Computed values

According to r2SCAN meta-GGA, a (10-11)-oriented hexagonal B4Mo surface (space group P63/mmc) has an E_surf of 2.94 J m⁻².
At the DFT (PBEsol) level, a (111)-oriented cubic CoScTe surface (space group F-43m) (spin-unpolarized) (remark: may be polar) shows an E_surf of 1.47 J m⁻².
According to r2SCAN meta-GGA, a (110)-oriented tetragonal Ag2Si2Sr surface (space group I4/mmm) has an E_surf of 1.01 J m⁻².
According to r2SCAN meta-GGA, the (100) surface of Ba2PbTiO6 (space group Amm2) (remark: may be polar) has an E_surf of 0.93 J m⁻².
According to r2SCAN+rVV10, a (12-30)-oriented hexagonal Li5Si4Sr3 surface (space group P-6) has an E_surf of 0.34 J m⁻².
At the r2SCAN+rVV10 level, a (010)-oriented monoclinic O3PdZn surface (space group C2/m) shows an E_surf of 1.86 J m⁻².
According to r2SCAN+rVV10, a (10-17)-oriented rhombohedral As4Mg4Th surface (space group R-3m) has an E_surf of 0.73 J m⁻².
At the r2SCAN meta-GGA level, a (10-3)-oriented monoclinic BiPt5Se3 surface (space group Pc) shows an E_surf of 0.71 J m⁻².
According to r2SCAN meta-GGA, a (221)-oriented cubic H4LiPd3 surface (space group Pm-3m) has an E_surf of 0.87 J m⁻².
According to r2SCAN+rVV10, a (110)-oriented orthorhombic BeGeN2 surface (space group Pna21) (remark: may be polar) has an E_surf of 2.49 J m⁻².
According to DFT (PBEsol), the (331) surface of ScTiRu2 (space group Fm-3m) has an E_surf of 2.58 J m⁻².
According to r2SCAN meta-GGA, a (100)-oriented tetragonal Co8Sn surface (space group I4/mmm) has an E_surf of 2.00 J m⁻².
According to r2SCAN meta-GGA, the (331) surface of LiTl2GaF6 (space group Fm-3m) has an E_surf of 0.32 J m⁻².
According to DFT (PBEsol), the (011) surface of CsNbO2F2 (space group Pc) has an E_surf of 0.40 J m⁻².
According to r2SCAN meta-GGA, a (101)-oriented orthorhombic CuNa2O4V surface (space group Pmn21) has an E_surf of 0.41 J m⁻².
According to r2SCAN meta-GGA, a (321)-oriented tetragonal GaSe surface (space group I4/mcm) (remark: perhaps lowered by a distortion) has an E_surf of 0.15 J m⁻².
According to r2SCAN+rVV10, a (0001)-oriented rhombohedral Bi2SeTe2 surface (space group R-3m) has an E_surf of 0.15 J m⁻².
According to r2SCAN meta-GGA, the (103) surface of TaMo3 (space group P4/nmm) has an E_surf of 3.26 J m⁻².
According to r2SCAN meta-GGA, a (332)-oriented Th3P4-type N4Ti3 surface (space group I-43d) (remark: may be polar) has an E_surf of 1.74 J m⁻².
At the r2SCAN meta-GGA level, a (10-13)-oriented NiAs-type FeN surface (remark: perhaps lowered by a distortion) shows an E_surf of 1.88 J m⁻².
According to DFT (PBEsol), a (101)-oriented orthorhombic Pd3S surface (space group Cmcm) has an E_surf of 1.18 J m⁻².
According to r2SCAN+rVV10, a (102)-oriented tetragonal ordered Cd0.5Zn0.5Te surface (space group I-42d) has an E_surf of 0.40 J m⁻².
At the r2SCAN+rVV10 level, the (0001) surface of InTaWAsSe2 (space group P3m1) shows an E_surf of 0.25 J m⁻².
According to r2SCAN meta-GGA, the (010) surface of Ca2ReC2 (space group Pnma) has an E_surf of 1.12 J m⁻².
According to r2SCAN meta-GGA, a (310)-oriented orthorhombic O6Pt2Ti surface (space group Pnn2) has an E_surf of 1.41 J m⁻².
According to r2SCAN+rVV10, a (201)-oriented tetragonal Ge2O7Y2 surface (space group P43212) (remark: perhaps lowered by a distortion) has an E_surf of 1.55 J m⁻².
According to r2SCAN+rVV10, a (321)-oriented cubic AuSbSr2 surface (space group Fm-3m) has an E_surf of 0.74 J m⁻².
At the r2SCAN+rVV10 level, a (10-11)-oriented hexagonal InZn surface (space group P63/mmc) shows an E_surf of 0.77 J m⁻².
At the r2SCAN meta-GGA level, a (110)-oriented monoclinic O3W surface (space group P21/c) (remark: perhaps lowered by a distortion) shows an E_surf of 0.60 J m⁻².
According to r2SCAN meta-GGA, the (101) surface of NbMoSi4 (space group P4/mmm) has an E_surf of 2.19 J m⁻².
At the r2SCAN+rVV10 level, a (10-11)-oriented rhombohedral Ir2Si3Te3 surface (space group R-3) (remark: may be polar) shows an E_surf of 1.13 J m⁻².
According to r2SCAN+rVV10, a (01-12)-oriented trigonal NaTe4YZn2 surface (space group P-3m1) has an E_surf of 0.44 J m⁻².